Computed values

Ta9H7 [#44]; r²SCAN; magnetic moment: 0.00 μB/atom
NiAuF4 [#2]; r²SCAN+U; magnetic moment: 0.17 μB/atom
Li3Y3Sb4 [#220]; r²SCAN+rVV10; magnetic moment: 0.00 μB/atom
K4PbO3 [#4]; r²SCAN; magnetic moment: 0.00 μB/atom
CaThN2 [#141]; r²SCAN; magnetic moment: 0.00 μB/atom
RbMg2Se2Br [#44]; r²SCANh; magnetic moment: 0.00 μB/atom
Cs4Mn3Cl12 [#229]; r²SCAN+U; magnetic moment: 0.68 μB/atom
rock-salt CoO [Fm-3m]; r²SCAN; magnetic moment: 0.00 μB/atom
WICl2 [Cmcm]; r²SCAN+U; magnetic moment: 0.00 μB/atom
TiO(IO3)2 [Cmc21]; r²SCAN+rVV10; magnetic moment: 0.00 μB/atom
HgSnSe2 [#166]; r²SCAN+rVV10; magnetic moment: 0.00 μB/atom
HfNiGe [#62]; r²SCAN; magnetic moment: 0.00 μB/atom
LuOCl [#166]; r²SCAN+D4; magnetic moment: 0.00 μB/atom
CsBaAlF6 [F-43m]; HSE; magnetic moment: 0.00 μB/atom
rhombohedral GdOF; r²SCAN; magnetic moment: 0.00 μB/atom
ordered In0.75Ga0.25S [#1]; GGA-PBE; magnetic moment: 0.00 μB/atom